When H in an interstitial position next to F in an interstitial position in α-quartz silicon dioxide [P3_221] (charge -1, spin 1/2, about C1 symmetry, nucleus: O with 2 Si at 1.57 to 1.68 Å, 2.43 Å from the atom with the most spin) is calculated with r²SCAN on HSE06 geometries (remark: this charge is never the stable one; in a test radical the isotropic part was over 25% off the all-electron value), the a_iso(¹⁷O) is -8.55 MHz and the ¹⁷O anisotropic hfi parameter (A∥ − a)/2 is -8.92 MHz.

When N incorporated on the O sublattice in o-hafnia [Pca2_1] (charge 0, spin 1/2, on the O site with 3 Hf at a mean 2.10 Å, about C1 symmetry, nucleus: O with 3 Hf at 2.04 to 2.16 Å, 2.67 Å from the atom with the most spin) is calculated with HSE06 hybrid DFT (remark: the electron may be partly the host's own), the a_iso(¹⁷O) is -14.7 MHz, the ¹⁷O anisotropic hfi parameter (A∥ − a)/2 is -7.30 MHz, the C_Q(¹⁷O) is 1.86 MHz, the asymmetry parameter of the electric-field-gradient (EFG) tensor is 0.38, the Voronoi spin population of the atom is 0.042 electrons and the s contribution to the site's PAW-sphere spin magnetisation is 0.002 electrons.